Calculated properties

We ran r²SCAN+rVV10 on the reaction O-[C6H11]* + Hf(NMe2)4 → O-Hf(NMe2)3* + [C6H11]NMe2 (Hf(NMe2)4 = tetrakis(dimethylamido)hafnium) at a full inhibitor layer of 3-hexyne (bound by hexyne + H* → C6H11*; 2.5 per nm²) on amorphous HfO$_2$ surface bearing 6.7 OH groups per nm² (1.19 nm² cell) (remark: not checked against measurements; one patch of a glass that a learned potential made) and found that its reaction energy (from the separated reactants to the adsorbed products) is -0.72 eV.
When the reaction O-H* + MoO2Cl2 → O-MoO2Cl* + HCl at a full inhibitor layer of 1-octanethiol (bound by OctSH + OH* → C8H17S* + H2O; 4.5 per nm²) on amorphous Al$_2$O$_3$ surface bearing 7.2 OH groups per nm² (1.11 nm² cell, gas at 10 Pa) is calculated with transition-state theory on optB88-vdW//r²SCAN+rVV10 (remark: not checked against measurements; an unconfirmed saddle; one patch of a glass that a learned potential made; the separated products may be too high; the slab has a lower form; with estimated vibrations), the log10 of the net rate per site in s⁻¹, ignoring competing reactions (250 °C) is -14.3, the log10 of the net rate per site in s⁻¹, ignoring competing reactions (400 °C) is -11.1 and the log10 of the net rate per site in s⁻¹, ignoring competing reactions (550 °C) is -9.1.
When $\mathrm{C_{Ge}}$ in Ge (in the growth that favours it most, with chemical potentials relative to the elements of 0 eV for C and 0 eV for Ge) is calculated with r²SCAN with HSE06 band edges (remark: an unsure finite-size correction; the defect may not keep this charge in a larger cell; not checked against measurements), the formation energy with Fermi level at valence band top (charge -1) is 3.65 eV.
When F on O's site in amorphous InGaZnO4 of low density (4.75 g/cm³) (at an O site originally bonded to Ga at 1.83 Å, Zn at 2.00 Å, In at 2.06 Å, Fermi level at the conduction band minimum, against ½F2 and ½O2) is calculated with DD-PBE0 (remark: a learned potential made the glass; not checked against measurements; one site in one model), the formation energy (charge +1) is 0.38 eV.
We ran DFT-PBEsol on the band of the bend of SiH bonded to Ge and two Si (the lower in wavenumber of 2 such; one mode per cell) at the reacting site before the step H* + Cl* → HCl(g) (at the two atoms of one dimer (Si-H and Ge-Cl)) on otherwise adsorbate-free Si(001)(2×1) (2.4 nm² cell) (remark: not checked against measurements; rough, from few k-points) and found that its infrared intensity (per cell, summed over both in-plane directions) is 87 km/mol.
We ran rev-vdW-DF2 on ring fragment cyclo[CH(CH$_2$CH$_3$)CH$_2$CH$_2$CH$_2$CH$_2$] adsorbed on the Si-terminated CoSi$_2$(111) facet and found that its zero-point energy change on adsorption is 0 eV, its net Bader charge on the adsorbate is -0.06 e, its work function change on adsorption (one adsorbate per 1.12 nm²) is -0.14 eV and its highest harmonic wavenumber of the adsorbate is 3003 cm-1.
We ran DFT-r2SCAN on an In atom (neighbours O at 2.03, 2.08, 2.20 and 2.36 Å; H at 1.86 Å; nearest metal In at 3.09 Å; 1.86 Å from the defect) at an O vacancy holding two H (charge +2; as one H on metal and a hydroxyl; the missing O was bonded to 2 In and 2 Zn; nearest metals In at 2.0 Å, Zn at 2.2 Å, In at 2.4 Å, Zn at 2.7 Å and Zn at 3.1 Å) in amorphous indium gallium zinc oxide with an atomic ratio of In:Ga:Zn = 3:1:1 (remark: such values missed their lab check, which had only other elements; a learned potential made the glass) and found that its quadrupole coupling C_Q of ¹¹⁵In is 316 MHz and its field-gradient asymmetry η is 0.84.
We ran optB88-vdW//rev-vdW-DF2 on SiHI adsorbed on Ni-terminated δ-Ni2Si(100) (axes b < a < c) (remark: the same calculation in rev-vdW-DF2 missed its lab check) and found that its formation energy (against SiH4(g), HI(g) and H2(g)) is -2.35 eV.
When the (0001) facet of Ti$_5$Si$_3$, Si/Ti-terminated, with adsorbed CH$_3$C (1.44 nm² cell) is calculated with rev-vdW-DF2 (remark: not checked against measurements), the mean formation energy per adsorbate (4.2 per nm², against CH4(g) and H2(g)) is 1.19 eV.
When a surface Ti atom (bonded to 7 Si, and to Cl of the adsorbate; 0.1 Å above the adsorbate-free surface's top heavy atom) beside intact adsorbed AlCl3 on bare C54-TiSi2(001) (coverage 0.64 per nm²) is calculated with PBEsol ΔSCF on r²SCAN+rVV10 geometries (remark: its lab check passed, but had no case like this; the thin slab distorts; the surface is metastable, as it has a lower form; at best metastable, as a reacted form is lower; a bond of the surface opens), the core-level Ti 2p3/2 binding-energy shift (relative to the substrate's own line) is 0.63 eV.
When gaseous ZrHCl2⁺ (singlet, cation of: dichlorohydridozirconium) is calculated with ωB97X-D3(BJ), the Zr-H distance is 1.784 Å, the Zr-Cl distance (center to ligand) is 2.237 Å, the Cl-Zr-Cl angle is 109 degrees and the Cl-Zr-H angle is 101 degrees.
We ran HSE06-D3(BJ)//r²SCAN+rVV10 on the reaction CH3* → CH3(g) (desorption of a radical) at a surface Si atom on otherwise H-covered 4H-SiC(0001) (a neighbouring Si bears H, 0.98 nm² cell) (remark: not checked against measurements) and found that its desorption energy is 4.01 eV.
We ran RPBE ΔSCF on r²SCAN+rVV10 geometries on a surface Cu atom (bonded to 9 Cu, and to I of the adsorbate; 0.2 Å below the adsorbate-free surface's top heavy atom) beside intact adsorbed IF5 on pristine copper (111) substrate (coverage 1.14 per nm²) (remark: its lab check passed, but had no case like this; partly dissociated, with a bond stretched by over 18%) and found that its core-level Cu 2p3/2 binding energy (from the Fermi level, calibrated to one measured line) is 933.08 eV and its core-level Cu 2p3/2 binding-energy shift (relative to the substrate's own line) is 0.27 eV.
We ran rev-vdW-DF2 on MoHCp2 adsorbed on Si-terminated Mo3Si(110) and found that its shortest bond from adsorbate Mo to surface Si is 2.65 Å, its shortest bond from adsorbate Mo to surface Mo is 3.36 Å, its shortest bond from adsorbate H to surface Mo is 2.00 Å, its longest Mo-C bond length within the adsorbate is 2.35 Å, its longest C-C bond length within the adsorbate is 1.44 Å and its Mo-H bond length within the adsorbate is 1.82 Å.
We ran ωB97M-V/SMD//B3LYP-D4 on Si-N bond scission by aqueous NH$_3$ in Si(NH$_2$)$_3$-N(SiH$_3$)$_2$ (a model cluster for Si3N4) (3 further explicit waters, etchant at 1 mol/L, an alternative to the lowest path found, associative path) (remark: this method missed its lab check; ωB97M-V's Si-N barriers are far below those from measured etch rates) and found that its Gibbs energy barrier at 25 °C (largest rise from the reactants or any minimum reached first) is 124.4 kJ/mol.
When the $\mathrm{H_{i}}$–$\mathrm{O_{i}}$ pair in monoclinic O$_2$Zr (charge -1, C1 symmetry, local vibrational mode: the 3rd highest of 3, a bend or wag of H across its bond to O) is calculated with RPBE at r²SCAN's lattice (remark: may lie within the host's longitudinal optical band), the harmonic wavenumber is 818 cm-1.